First-principles data

formula; space group; system; theory; remark; result; measured
Hf6Ti4Ta2Pd16C; P4/mmm; non-spin-polarized; r²SCAN; -; "ρ_calc 11.81 g/cc; cohesive energy (E_coh) 5.72 eV atom⁻¹; density of states at the Fermi level 0.671 per eV per atom"; -
GaAsO4(101); P2/c; -; band alignment in G0W0 (on r²SCAN's bands); -; "E_vac − E_VBM at the G0W0 level 10.25 eV; one-shot GW electron affinity at the most stable facet 3.76 eV"; -
Sc2ZrGe5Te; Pmmn; -; r²SCAN; -; bulk modulus K 49 GPa; -
MgHfN2; R-3m; -; r²SCAN; -; "ρ_calc 8.54 g/cc; cohesive energy (E_coh) 6.08 eV atom⁻¹"; -
LuScTi4Ni8Pd10; P4/mmm; -; r²SCAN; -; magnetic moment per atom 0.0 μB/atom; -
Ta11Se2S3; C2/m; -; r²SCAN+rVV10; -; "G-modulus 69 GPa; E 173 GPa"; -
Zn3BeAlAsS4; C2; -; r²SCAN; -; "G-modulus 42 GPa; E 106 GPa"; -
LaCdB5O10; P21/c; -; HSE06; -; calculated band gap 6.5 eV; -
Sr2IrSi; R3m; -; r²SCAN+rVV10; -; magnetic moment per atom 0.0 μB/atom; -
Sc3Hf11C13; R-3m; -; r²SCAN; -; "ρ_calc 10.63 g/cc; formation energy with respect to competing phases 40 meV per atom; cohesive energy (E_coh) 7.67 eV atom⁻¹; density of states at the Fermi level 0.18 per eV per atom"; -
Y4Sb3Te; Pmmm; -; r²SCAN+rVV10; -; magnetic moment per atom 0.0 μB/atom; -
TlIn2Ga2O6(AsO4); P-1; -; r²SCAN+rVV10; -; E_form -1.7 eV atom⁻¹; -
CsCl-type TaW; -; -; r²SCAN; -; E_form -0.1 eV atom⁻¹; -
Pt27Cu5; Cmmm; -; r²SCAN; -; "G-modulus 78 GPa; E 214 GPa"; -
NaLi5MgTe4; P21/m; -; r²SCAN; -; "absolute CBM offset between spin channels 0.00 eV; energy separation to the next conduction band at the CBM 0.00 eV; smallest energy separation to the next band among states near the valence band maximum 0.00 eV; lowest hole effective mass in any crystal direction 0.53 m_0; hole effective mass in the heaviest direction 5.76 m_0; energy separation between the VBM and the opposite-spin valence band edge 0.00 eV"; -
Ti2AuN(010); Cmcm; slab: large; RPBE; -; H adsorption energy (RPBE) -0.49 eV; -
TaPt3(001); Pmmn; -; r²SCAN; -; γ_surf 1.9 J/m^2; -
Mg32V7MoO40; P2/m; -; r²SCAN+U; -; ρ_calc 4.04 g/cc; -
TlIn2O3(OH)3; Pmn21; -; HSE06+D3; -; "calculated minimum direct energy gap 2.75 eV; calculated band-gap energy (incl. SOC) 2.74 eV; ρ_calc 7.26 g/cc; formation energy with respect to competing phases 5 meV per atom"; -
Ba2TiGeO6; Pm-3m; -; r²SCAN+rVV10; -; E_form -3.0 eV atom⁻¹; -
Si39C41; Pm; -; HSE06; -; atomic volume 10 Å3/atom; -
La2OCl4; P21/m; -; r²SCAN+U, at the ground state's structure; -; Ce(III) 5d level depth below EC (est.) 0.25 eV; -
Mg2CdZnTe4; P-42m; -; r²SCAN+rVV10; -; magnetic moment per atom 0.0 μB/atom; -
KInSe; P63mc; neutral vacant selenium site (VSe), selenium chemical potential at its upper limit; r²SCAN+rVV10; -; energy of formation 3.2 eV; -
Pt6Cu5As(123); Immm; -; r²SCAN; -; vacuum work function 5.2 eV; -
PtBi2; P31m; (0001) surface; r²SCAN+rVV10; -; γ_surf 0.4 J/m^2; -
SrCu2Si2; I4/mmm; -; r²SCAN; -; "Wulff-shape surface energy Σγ_hkl A_hkl/ΣA_hkl 1.04 J/m^2; relative area of the most exposed facet family in the Wulff construction 40 %; flatness of the equilibrium crystal habit 1.13; elongation of the equilibrium crystal habit 1; sphericity Ψ of the equilibrium particle shape 0.94; energy of formation for a particle 5 nanometres in size -0.233 eV atom⁻¹"; -
rock salt GeSe; -; -; PBEsol; -; E_form -0.2 eV atom⁻¹; GeSe (Pnma): formation enthalpy = -50.3 kJ/mol (298.15 K)
Li2Ti2As2O; I4/mmm; -; r²SCAN; -; "largest atom-resolved magnetic moment 0.50 Bohr magnetons; magnetic polarization J 0.00 T; ferromagnetic stabilization energy relative to the lowest competing magnetic order -22 meV per magnetic atom"; -
Ca7Cu16CoO32; P1; -; r²SCAN+U; the magnetic order is undecided; "largest atom-resolved magnetic moment 2.68 Bohr magnetons; magnetic polarization J 0.06 T; ferromagnetic stabilization energy relative to the lowest competing magnetic order 0.0 meV per magnetic atom"; -
Sr2Nb5O9; P4/mmm; -; r²SCAN; -; E_form -2.8 eV atom⁻¹; -
Ca2AlAsO6; P21/c; -; HSE06; -; "calculated minimum direct energy gap 4.67 eV; calculated band-gap energy (incl. SOC) 4.66 eV"; -